First-principles data

formula  symmetry  theory  result
NbAl$_{10}$  Fd$\bar{3}$m  DFT (r2SCAN)  mean Bader basin volume (Nb) 25.6 Å³; mean Bader basin volume (Al) 16.9 Å³
Sc$_{8}$Si$_{3}$Te$_{4}$S  R$\bar{3}$m  DFT (r2SCAN)  mean Bader basin volume (Sc) 11.8 Å³; mean Bader basin volume (Si) 31.4 Å³; mean Bader basin volume (Te) 36.6 Å³; mean Bader basin volume (S) 27.7 Å³
Na$_{3}$NbS$_{4}$  Fdd2  DFT (r2SCAN)  mean Bader basin volume (Na) 9.9 Å³; mean Bader basin volume (Nb) 14.3 Å³; mean Bader basin volume (S) 36.8 Å³
HfNbSi  Pnma  DFT (r2SCAN)  mean Bader basin volume (Hf) 15.1 Å³; mean Bader basin volume (Nb) 17.1 Å³; mean Bader basin volume (Si) 20.7 Å³